crystal, case, theory, remark, distance between the two bonded oxygen atoms [angstrom], "ω_max of the defect (harmonic, host fixed) [1/cm]", mean Bader charge on those oxygen atoms [e]
interstitial O in amorphous Ga-Zn oxide (Ga:Zn = 2:1), "charge 0, as a peroxide ion, with O bonded to Ga at 1.95 Å, Zn at 2.03 Å, Ga at 2.03 Å, and O bonded to Ga at 1.99 Å, Zn at 2.22 Å", r2SCAN, a learned potential made the glass, 1.477, 873, -0.72
interstitial O2 in low-density a-InGaZnO4 (4.75 g/cm³), "charge 0, as a triplet O2 molecule, with O bonded to Zn at 2.42 Å, and O bonded to no metal", r2SCAN, a learned potential made the glass, 1.206, 1598, -0.01